DFT results

With r2SCAN, we obtain for CoPd2Te4 (C2/m) a largest spin moment within a sphere of 1.58 μB.